Simulation summary

compound & space group & theory & remark & V/N [Å³/atom] \\
\hline
tetragonal WCdS$_{4}$ & I4$_{1}$/a, #88 & DFT-LDA & doubtful: it relaxed to a cell whose proportions differ from the given one's by over 8% & 23.7 \\
orthorhombic Au$_{5}$W & Cmmm, #65 & DFT (PBEsol) & - & 16.8 \\
Mn4Zn3GaPb4 & Amm2 & DFT (PBEsol) & not the ground state & 17.8 \\
rhombohedral CrV$_{4}$ & R$\bar{3}$m, #166 & DFT-LDA & - & 12.1 \\